First-principles data

Compound & Symmetry & System & Theory & Remark & Result \\
\hline
bare C54-phase TiSi2(001) & - & O atom (bonded to C, and to Ti of the surface) of intact adsorbed hexafluoroacetylacetone (enol), adsorption density 0.64 nm⁻² & PBEsol ΔSCF on r2SCAN+rVV10 geometries & its lab check passed, but had no case like this; the thin slab distorts; the surface is metastable, as it has a lower form & Fermi-referenced O 1s XPS binding energy calibrated to a single measured peak 531.81 eV \\
SiO2 on Si(110) & - & O atom (bonded to 2 Si at 1.61 to 1.65 Å with an angle of 135°; 3.3 Å from the defect's centre; 0.5 Å into the amorphous SiO2 from the interface) at a Si dangling bond (backed by three Si, a centre of the Pb family) (charge 0; spin moment 1 μB; 1.0 Å into the Si from the interface) in a stack & HSE06 ΔSCF & atoms' shifts narrowly missed their lab check; one small model of the interface; the mean of any spin-split line & O 1s BE shift vs. the same atom without the defect 0.00 eV \\
SnO2 (tetragonal, P42/mnm) with 1.56% Cl occupancy of the O site (8.6×10²⁰ cm⁻³) & - & periodically repeated neutral impurities of C2v symmetry, r2SCAN lattice of the pure host, spin-orbit coupling not included & HSE06 on r2SCAN geometries & this method missed its lab check; another form is close in energy, and other methods may prefer it & theoretical Eg(charged) − Eg(neutral) for the undoped host with as many extra electrons in jellium -0.086 eV; absorption-edge blueshift for the pristine host with as many added electrons and a uniform compensating background 1.238 eV; electron optical effective mass (undoped host, same electron concentration, jellium background) 0.354 mₑ; unscreened ħω_p (undoped host, same electron count, jellium background) 1.83 eV \\
pristine ruthenium (0001) substrate & - & surface Ru atom (bonded to 9 Ru, and to N and C of the adsorbate; 0.1 Å above the adsorbate-free surface's top heavy atom) beside intact adsorbed imidazole, adsorption density 0.99 nm⁻² & r2SCAN+rVV10 & - & lower end of the Ru–Ru bond-length range 2.64 Å; length of the longest ruthenium–ruthenium bond 2.76 Å; substrate–adsorbate bond distance d(Ru–N) 2.14 Å; substrate–adsorbate bond distance d(Ru–C) 2.25 Å \\
conversion of the ring species cyclo[CH2CH2CH2CH2CH2CH2]* to cyclo[CH2CH2CH2CH2CH2CH]* with release of H* onto Mo(111) & - & - & optB88-vdW//rev-vdW-DF2 & not checked against measurements & energy change of the surface reaction, each species adsorbed on its own -0.21 eV \\
substitutional N at the O site in low-density amorphous InGaZnO4 (ρ = 5.24 g/cm³) & - & relative to half a molecule each of N2 and O2, electron chemical potential at the CBM, O site with original nearest neighbours Ga at 1.81, 1.86 Å and Zn at 2.00 Å & HISS & a learned potential made the glass; not checked against measurements, and a related check on crystals missed; one site in one model & formation energy at charge -1 4.31 eV \\
6-cation-layer rutile (P42/mnm) TiO2(101) slab in vacuum & - & lattice relaxed parallel to the surface, original as-cut areas, both faces bare & r2SCAN+rVV10 & not checked against measurements & average Bader charge per cation in cation layer 1 from each surface, both sides averaged 2.29 e; average Bader charge per cation in cation layer 2 from each surface, both sides averaged 2.35 e; average Bader charge per cation in cation layer 3 from each surface, both sides averaged 2.36 e \\
cubic ZnSe & F-43m & undissociated 60° dislocation, Burgers vector 1/2⟨110⟩, line along ⟨110⟩, glide plane (111), core structure: glide set, with a 5/7 ring and a single period, dipole array with cores 20 Å apart & HSE06 on r2SCAN geometries & not checked against measurements & E_core + Eel per unit length, mean of Se and Zn cores 0.924 eV/Å \\
AlN (000-1) surface, 2×2, Al adatoms, otherwise adsorbate-free & - & reaction GaCH3(g) → GaCH3* (adsorption of a growth species), 1.00 nm² slab cell & HSE06-D3(BJ)//r2SCAN+rVV10 & not checked against measurements & adsorbate binding energy Eb (negative if bound) -2.74 eV \\
α-cristobalite SiO2(101) with 4.9 single silanols per nm² & - & O atom (in C4H12NO3Si; bonded to C and O) of the adsorbed product of the step O-SiMe2(NMe2)* + O3 → O-SiMe2(NMeCH2-OOOH)* (earlier: SiMe2(NMe2)2 binds at O-H and loses NMe2 as HNMe2), coverage 0.61 per nm² & r2SCAN+rVV10 & the product may have lower forms & O–C bond length 1.41 Å; bonded O–O distance 1.47 Å; vertical offset Δz from the highest non-H atom of the pre-adsorption surface 2.7 Å \\
the gas-phase reaction Mg(NHtBu)2 → Mg(NHtBu) + NHtBu & - & - & ωB97M(2)//PBE0-D3(BJ) & not checked against measurements & bond dissociation enthalpy at 298 K 320.0 kJ/mol \\
amorphous In2O3 & - & In atom (bonded to 6 O; 2.72 Å from the defect) (the lower in shift of 2 such) at interstitial H (charge +1; as a hydroxyl; nearest metals In at 2.7 Å, In at 2.7 Å, In at 2.7 Å, In at 2.8 Å and In at 2.9 Å) & r2SCAN & not checked against measurements; a learned potential made the glass; without the cell's charged background, about 0.2 eV higher per unit of positive charge; with the core hole its sign may differ & initial-state contribution to the In 1s binding energy shift from the average over In atoms in the defect-free film -0.61 eV; In 1s BE shift (initial state only, same atom, defective minus pristine) 0.00 eV \\